Within r²SCAN+rVV10 on rescaled r²SCAN geometries, He trapped at a vacancy in Pt (Fm-3m) (He next to 12 Pt) (remark: not checked against measurements; run without spin, though r2SCAN would give the crystal moments) is found to have an interstitial He–vacancy binding energy without zero-point correction (positive = attractive) of 3.90 eV and a He–vacancy binding energy (relative to interstitial He, positive for attraction, with r2SCAN ZPE correction) of 3.92 eV. The He–vacancy complex in cubic Ta (Im-3m, cubic) (helium with 14 Ta in its first coordination shell) was studied in r2SCAN (remark: not checked against measurements), where its interstitial He–vacancy binding energy without zero-point correction (positive = attractive) equals 1.50 eV and its E_bind(He_i–vacancy) incl. ZPE (attraction positive) equals 1.54 eV. He trapped at a vacancy of Ru in RuSi (Pm-3m) (He next to 8 Si and 6 Ru) was studied in RPBE on rescaled r²SCAN geometries (remark: not checked against measurements), where its interstitial He–vacancy binding energy without zero-point correction (positive = attractive) equals 4.24 eV and its He–vacancy binding energy (relative to interstitial He, positive for attraction, with r2SCAN ZPE correction) equals 4.25 eV. Within PBEsol on rescaled r²SCAN geometries, He at a vacancy trap on the C sublattice of cubic TiC (Fm-3m, cubic) (He coordinated by 6 Ti and 12 C) (remark: not checked against measurements) is found to have an interstitial He–vacancy binding energy without zero-point correction (positive = attractive) of 2.61 eV and a He–vacancy binding energy (relative to interstitial He, positive for attraction, with r2SCAN ZPE correction) of 2.63 eV.